Simulation summary

As4 Au2 Ba3 Zn2 (P-3m1), ε_[1-100] = -1.5%, uniaxial by r2SCAN -> mean strain normal to the load axis 0.426 %
ordered Mg0.5Zn0.5Hf0.25Zr1.75 (I4mm), ε_[001] = +2%, uniaxial by r2SCAN -> mean strain normal to the load axis -0.791 %
Pd1 Pt2 Sb2 (R-3m), ε_[1-100] = -2%, uniaxial by r2SCAN -> mean strain normal to the load axis 0.845 %
rhombohedral MoS2, ε_[0001] = +2%, uniaxial by r²SCAN+D3(BJ) -> mean strain normal to the load axis -0.078 %
Ga3 N1 P2 (I-4m2), ε_[001] = -1%, uniaxial by r2SCAN -> mean strain normal to the load axis 0.312 %
B1 In2 P3 (I-4m2), ε_[001] = +3%, uniaxial by r2SCAN -> mean strain normal to the load axis -0.974 %
Mo1 Ta2 W4 (R-3m), ε_[0001] = -0.8%, uniaxial by r2SCAN -> mean strain normal to the load axis 0.268 %
Ga2 Gd1 Ir2 (I4/mmm), ε_[001] = +1%, uniaxial by PBEsol -> mean strain normal to the load axis -0.364 %
TeSeO6 (R-3), -1.2% uniaxial strain along [0001] by r2SCAN -> mean strain normal to the load axis 0.481 %
LN-type ZnTiO3, ε_[0001] = -1.5%, uniaxial by r2SCAN -> mean strain normal to the load axis 0.365 %
B2 Nb4 Sn1 Te1 (P-6m2), ε_[11-20] = +1.2%, uniaxial by r2SCAN -> mean strain normal to the load axis -0.322 %
In4NPAs2 (R3m), +1% uniaxial strain along [1-100] by r2SCAN -> mean strain normal to the load axis -0.315 %
Pb5SSe3Te (I4mm), -0.75% uniaxial strain along [001] by HSE06 -> mean strain normal to the load axis 0.094 %
Pd2 Ti1 (I4/mmm), ε_[001] = -3%, uniaxial by r2SCAN -> mean strain normal to the load axis 1.130 %
SrAgSCl (P4/nmm), -1.2% uniaxial strain along [001] by r2SCAN -> mean strain normal to the load axis 0.402 %
RuIn3 (P42/mnm), +1.6% uniaxial strain along [110] by r2SCAN -> mean strain normal to the load axis -0.480 %